Computed values

monoclinic HfO2, Nb replacing Hf adjacent to Zr replacing Hf (Nb_Hf–Zr_Hf), charge 0, spin 1/2, about C1 symmetry, nucleus: O with 1 Nb at 2.00 Å and 2 Hf at 2.07 to 2.13 Å, 2.0 Å from the atom with the most spin by r²SCAN on HSE06 geometries (remark: the sign means little, as η is near 1) => ¹⁷O NQCC 1.49 MHz
monoclinic ZrO2 (P21/c), Os on Zr's site, charge +2, spin 1, about C1 symmetry, nucleus: O with 1 Os at 1.93 Å and 2 Zr at 2.19 to 2.21 Å, 1.93 Å from the atom with the most spin by r²SCAN on HSE06 geometries => ¹⁷O NQCC -5.88 MHz, net unpaired spin inside the atomic Voronoi polyhedron 0.188 electrons